DFT results

- orthorhombic YSO in Cmce, orthorhombic: DFT (PBEsol) lowest q = 0 optical phonon frequency ν$_{opt}$ (minus sign if imaginary) 74.31 cm-1
- HfZr3Sn2N2 in P3m1, Na substituting for Zr (site 1 of 3), 1 in 12: HSE12s N(E) within ~0.4 eV of E$_{F}$ 0.379 states/eV per atom